When Mn5Si [R32, #155] is calculated with r2SCAN (remark: doubtful; without LO-TO splitting), the highest zone-center phonon frequency is 310 cm⁻¹.
When SrAsH [P21/m, #11] ((010)-plane biaxial strain: +1.6%) is calculated with HSE06 (remark: without LO-TO splitting), the highest zone-center phonon frequency is 2005 cm⁻¹.
When Rb2AcBiS4 [P2/m, #10] (under an applied pressure of 4 GPa) is calculated with PBEsol, the static dielectric constant is 22.
We ran r2SCAN on SrO2 [C2/c, #15] ((001)-plane biaxial strain: -2.25%) and found that its longest distance from O to its first shell of neighbours is 1.497 Å and its strain normal to the (001) plane is 1.863 %.
We ran HSE06 on ordered AgGaSe0.5S0.5Te [C2, #5] and found that its volume is 27 Å³ per atom.
We ran HSE06 on HfRhPtMg [I-4m2, #119] and found that its formation energy is -1.1 eV per atom.
When LuLaO2 [R-3m, #166] is calculated with WC (remark: doubtful), the mean Fermi velocity is 4.360 10⁵ m/s.
When IrPb [P63/mmc, #194] is calculated with HSE12s, the density of states within about 0.4 eV of the Fermi level is 0.348 states/eV per atom.
We ran r2SCAN on Ta2CN [P3m1, #156] ((0001)-plane biaxial strain: -2%) (remark: without LO-TO splitting) and found that its highest zone-center phonon frequency is 698 cm⁻¹.
We ran r2SCAN on Au2AgGa [P4/mmm, #123] (lattice parameters set to Pd2AgGa values) and found that its resistivity at 300 K is 6 μΩ cm.
We ran PBEsol on Au3Cu2Ag [C2/m, #12] (remark: doubtful) and found that its lattice constant b is 3.899 Å.
We ran HSE06 on ordered Mg0.5Hg0.5PbTe2 [Pm, #6] and found that its computed smallest direct gap is 1.130 eV.
We ran OFR2 on KGeO6I [P312, #149] (uniaxial strain ε = -1.2% along [1-100]) and found that its energy relative to the unstrained cell is 0.992 meV/atom and its uniaxial stress, positive in tension is -1.764 GPa.
When Ge4TeSe3 [R3m] is calculated with LDA, the elastic Debye temperature is 273.8 K.
We ran HISS on ordered Mo0.5W0.5V2 [F-43m, #216] and found that its computed band gap is 0.0 eV.
We ran PET-OMAD-S (machine-learned potential) on Ta2Co [I4/mcm, #140] (+2% biaxial (110) strain at constant perpendicular cell length) and found that its lowest optical phonon at the zone centre (negative if imaginary) is 85.46 cm⁻¹.
When ordered MgGe0.5Si0.5Sb2 [I-4, #82] is calculated with PET-OMat-S (machine-learned potential), the shear modulus (Hill average) is 18.83 GPa, the Young's modulus (Hill average) is 48.77 GPa, the elastic constant C11 is 58.85 GPa, the elastic constant C12 is 31.75 GPa, the elastic constant C13 is 31.23 GPa and the elastic constant C33 is 51.55 GPa.
We ran r2SCAN+rVV10 on ScCu5 [P6/mmm, #191] and found that its computed band gap is 0.0 eV.
We ran PET-OMat-S (machine-learned potential) on FePd [I41/amd] (-0.5% biaxial strain in the (001) plane) (remark: without LO-TO splitting) and found that its highest zone-center phonon frequency is 218 cm⁻¹.
When Ti3VMo2Ru2N4 [C2, #5] is calculated with PET-MAD-S 1.6 (machine-learned potential), the shear modulus (Hill average) is 94.54 GPa, the Young's modulus (Hill average) is 246.6 GPa, the highest zone-centre vibration of the computed cell is 661.2 cm⁻¹, the energy of mixing from Ti2MoRuN2 and V2MoRuN2 in the Imm2 structure is 6.492 meV/atom, the Poisson's ratio (Hill average) is 0.304 and the longitudinal speed of sound in a polycrystal is 6.596 km/s.
We ran rVV10 on Zr2SnPtSe4Te4 [Cm, #8] and found that its formation energy is -0.6 eV per atom.
We ran PBEsol on TiP-type HfP [P63/mmc] and found that its resistivity at 300 K is 24 μΩ cm.
When Cu2AgSn2 [P-3m1, #164] is calculated with HSE06 (remark: doubtful), the density of states within about 0.2 eV of the Fermi level is 0.334 states/eV per atom.
When ordered Rb0.5Na0.5GeH3 [Pm, #6] is calculated with PET-OMat-S (machine-learned potential) (remark: doubtful: it relaxed to a cell whose proportions differ from the given one's by over 8%; without LO-TO splitting), the highest zone-center phonon frequency is 1778 cm⁻¹.